{"compound": "HCOOH* dissociation to HCOO* and H* on the Ir(111) surface with 1.2 preadsorbed EtCp ligands per nm²", "system": "1.61 nm² surface supercell", "method": "r2SCAN+rVV10//rev-vdW-DF2", "remark": "the same calculation in rev-vdW-DF2 missed its lab check on clean surfaces' barriers; the clean surface's cell may differ in width", "coverage-induced shift of the transition-state energy from its clean-surface value, both relative to the gas phase [eV]": -0.11}
{"compound": "the reaction Ru(cymene)(chd)* + O* → Ru(cyclo[C(C(CH3)2)CHCHC(CH3)CHCH])(chd)* + OH* on Ru(0001) precovered with 5.0 O per nm²", "system": "1.59 nm² cell, chd: 1,3-cyclohexadiene, cymene: p-cymene", "method": "r2SCAN+rVV10//rev-vdW-DF2", "remark": "the same calculation in rev-vdW-DF2 missed its lab check on clean surfaces' barriers; the clean surface's cell may differ in width", "coverage-induced shift of the transition-state energy from its clean-surface value, both relative to the gas phase [eV]": 1.26}
{"compound": "bond-breaking step H2O2* → OOH* + H* on oxygen-precovered rhodium (111), 11.9 O nm⁻²", "system": "1.01 nm² surface supercell", "method": "rev-vdW-DF2", "remark": "this method missed its lab check on clean surfaces' barriers; the clean surface's value is doubtful", "coverage-induced shift of the transition-state energy from its clean-surface value, both relative to the gas phase [eV]": 0.66}
{"compound": "reaction MoCp(CO)2(NO)* → MoCp(CO)2* + NO* on Mo(110) precovered with 9.1 CO per nm²", "system": "1.75 nm² surface supercell", "method": "r2SCAN+rVV10//rev-vdW-DF2", "remark": "the same calculation in rev-vdW-DF2 missed its lab check on clean surfaces' barriers; the barrier may be too high, as the path starts above the reactants' lowest state; the saddle has no imaginary mode on a rigid slab; a lower path, on which other bonds change too, may exist", "coverage-induced shift of the transition-state energy from its clean-surface value, both relative to the gas phase [eV]": 2.44}